First-principles data

[RPA@r2SCAN] B2AsP (No. 8): energy of mixing from BAs and BP in the P63mc structure = 19.18 meV/atom